First-principles data

r2SCAN predicts that rhombohedral GaTiV₃Se₈ (R3m) has a first-order pressure coefficient of the electronic gap of -33.7 meV/GPa, a computed slope of Eg versus the natural logarithm of volume of 2.04 eV, a computed logarithmic volume derivative of the minimum direct bandgap of 2.81 eV, a logarithmic volume derivative of the magnetic moment of 0.24 and a bulk modulus under hydrostatic loading of 60.4 GPa.

r2SCAN predicts that trigonal MgInAlF₆ (P312) has a first-order pressure coefficient of the electronic gap of -69.2 meV/GPa, a computed slope of Eg versus the natural logarithm of volume of 2.90 eV, a computed logarithmic volume derivative of the minimum direct bandgap of 2.65 eV and a bulk modulus under hydrostatic loading of 41.9 GPa.

r2SCAN+U predicts that rhombohedral Sc₃CrO₆ (R3̄) has a first-order pressure coefficient of the electronic gap of 4.3 meV/GPa, a computed slope of Eg versus the natural logarithm of volume of -0.83 eV, a computed logarithmic volume derivative of the minimum direct bandgap of -0.83 eV, a logarithmic volume derivative of the magnetic moment of 0.14 and a bulk modulus under hydrostatic loading of 191 GPa.

r2SCAN predicts that orthorhombic BaCaTi₂O₆ (Amm2) has a first-order pressure coefficient of the electronic gap of -2.1 meV/GPa, a computed slope of Eg versus the natural logarithm of volume of 0.16 eV and a bulk modulus under hydrostatic loading of 74.1 GPa.

r2SCAN gives orthorhombic CaZn₃O₄ (Amm2) a first-order pressure coefficient of the electronic gap of 10.4 meV/GPa, a computed slope of Eg versus the natural logarithm of volume of -1.21 eV, a computed logarithmic volume derivative of the minimum direct bandgap of -1.71 eV and a bulk modulus under hydrostatic loading of 116 GPa.

r2SCAN+U predicts that triclinic Mg₂InWO₆ (P1) has a first-order pressure coefficient of the electronic gap of 0.6 meV/GPa, a computed slope of Eg versus the natural logarithm of volume of -0.11 eV, a computed logarithmic volume derivative of the minimum direct bandgap of 0.23 eV, a logarithmic volume derivative of the magnetic moment of 0.14 and a bulk modulus under hydrostatic loading of 167 GPa.

r2SCAN gives orthorhombic Ga₃Al₂P₃S₃ (Pmm2) a first-order pressure coefficient of the electronic gap of -13.7 meV/GPa, a computed slope of Eg versus the natural logarithm of volume of 0.81 eV and a bulk modulus under hydrostatic loading of 59.0 GPa.

r2SCAN predicts that orthorhombic bismuth tungstate (Aea2) has a first-order pressure coefficient of the electronic gap of -90.7 meV/GPa, a computed slope of Eg versus the natural logarithm of volume of 6.25 eV, a computed logarithmic volume derivative of the minimum direct bandgap of 6.25 eV and a bulk modulus under hydrostatic loading of 68.9 GPa.